Simulation summary

With r²SCAN+U, we obtain for CaFeF6 (P-1, No. 2) (remark: the magnetic order is undecided) a magnetic moment of 0.50 μ_B/atom.